Compound & Space group & Method & Remark & ΔEf [eV per atom] \\
\hline
RhMoZrHf & P4mm, no. 99 & HSE06 & - & -0.55 \\
Hg2Rh3Sb & P-3m1, no. 164 & SevenNet-l3i5 (machine-learned potential) & - & -0.06 \\
Pb3TeO4I2 & Amm2, no. 38 & SevenNet-0 (machine-learned potential) & - & -1.10 \\
Ba3In2Zn & P4/mmm & r2SCAN+D4 & - & -0.38 \\
GaZr2Sb3 & P-4m2, no. 115 & SCAN & doubtful: it includes the strain energy of another functional's geometry & -0.66 \\
Al5P2As2Sb & Imm2, no. 44 & PBEsol & - & -0.39 \\
Re2CoAl3 & P4/mmm & r2SCAN & - & -0.17 \\
Al2SrS2Se2 & Cccm, no. 66 & r2SCAN+D4 & - & -1.61 \\
Ag2KCs3Sb2 & Pm, no. 6 & PET-OMat-S+D3(BJ) (machine-learned potential) & - & -0.35 \\
Pd2Ti3 & I4/mmm, no. 139 & r2SCAN & - & -0.42 \\
NaAgS & P63/mmc & r2SCAN & - & -0.70 \\
Co2ZrAs2 & I4/mmm, no. 139 & HSE06 & - & -0.48 \\
NiPtRu2 & Cmmm, no. 65 & MACE-MPA-0 (machine-learned potential) & - & 0.14 \\
Zn2AuPtSr2Si4 & C222, no. 21 & r2SCAN+rVV10+SOC & - & -0.58 \\
TaAlBa2O6 & P4/mmm, no. 123 & PBEsol & - & -3.07 \\
NiAlPSe & R3m & HSE06 & doubtful: it relaxed to a cell whose proportions differ from the given one's by over 8% & -0.38 \\
ZnMg5Te6 & P-31m, no. 162 & r2SCAN+SOC & - & -0.85 \\
GaPt2Mn & Fm-3m, no. 225 & rSCAN & doubtful: it includes the strain energy of another functional's geometry & -0.65 \\
RhLiNa2H6 & P-3m1, no. 164 & r2SCAN & - & -0.44 \\
Al2InNAs2 & P3m1, no. 156 & vdW-DF3-opt2 & - & -0.36 \\
NiCs2Br5 & I4mm, no. 107 & PBEsol & - & -1.22 \\
CdAg2GeSeTe3 & Cm, no. 8 & r2SCAN & - & -0.24 \\
CdTlFBr2 & P21/m, no. 11 & HSE06 & doubtful: it includes the strain energy of another functional's geometry & -1.37 \\
GaNi2Si & P4/mmm, no. 123 & HSE06 & doubtful: it includes the strain energy of another functional's geometry & -0.45 \\